interstitial H in amorphous In-Ga-Zn oxide (In:Ga:Zn = 2:1:1), 171-atom sample no. 2, Fermi level at the conduction band minimum, against ½H2; DFT-r2SCAN (remark: a learned potential made the glass; not checked against measurements); formation energy at the most stable site (charge +1) -1.29 eV; formation energy at the most stable site (charge -1, counting only the hydride at -1) 0.84 eV; formation energy at the most stable site (charge -1, as a hydroxyl beside two trapped electrons) 0.03 eV
H at an interstitial site in low-density amorphous InGaZnO₄, ρ = 5.24 g cm⁻³, realization no. 8 of the 168-atom cell, electron chemical potential at the CBM, atomic reference ½H₂; DD-PBE0 (remark: a learned potential made the glass; not checked against measurements; includes a lasting rearrangement of the glass); formation energy at the most stable site (charge -1, as a hydroxyl beside two trapped electrons) -0.30 eV
vacant O site in amorphous Ga₂O₃, realization no. 2 of the 180-atom cell, electron chemical potential at the CBM, atomic reference ½O₂; DFT-HSE06 (remark: a learned potential made the glass; not checked against measurements); formation energy at the most stable site (charge +2) 3.34 eV; formation energy at the most stable site (charge 0) 2.77 eV
interstitial H in amorphous In-Ga-Zn oxide (In:Ga:Zn = 1:3:6), 154-atom sample no. 4, Fermi level at the conduction band minimum, against ½H2; HISS (remark: a learned potential made the glass; not checked against measurements; includes a lasting rearrangement of the glass); formation energy at the most stable site (charge -1, as a hydroxyl beside two trapped electrons) -1.53 eV
O vacancy in amorphous Ga–Zn–O with a cation ratio Ga:Zn of 2:1, realization no. 3 of the 168-atom cell, electron chemical potential at the CBM, atomic reference ½O₂; HISS (remark: a learned potential made the glass; not checked against measurements); formation energy at the most stable site (charge +2) 4.12 eV; formation energy at the most stable site (charge 0) 3.36 eV
O-site vacancy in amorphous quaternary In–Ga–Zn–O, In:Ga:Zn = 3:1:2, realization no. 1 of the 168-atom cell, electron chemical potential at the CBM, atomic reference ½O₂; HISS (remark: a learned potential made the glass; not checked against measurements); formation energy at the most stable site (charge 0) 2.78 eV
O vacancy in amorphous In–Zn–O with a cation ratio In:Zn of 1:5, realization no. 1 of the 150-atom cell, electron chemical potential at the CBM, atomic reference ½O₂; DFT-r2SCAN (remark: a learned potential made the glass; not checked against measurements; corrected for the glass's own relaxation); formation energy at the most stable site (charge +2) 1.66 eV
O-site vacancy in amorphous quaternary In–Ga–Zn–O, In:Ga:Zn = 5:1:3, mean over samples, EF = Ec, versus ½O₂; DFT-r2SCAN (remark: a learned potential made the glass; not checked against measurements); formation energy at the most stable site (charge +2) 1.36 eV; formation energy at the most stable site (charge 0) 2.69 eV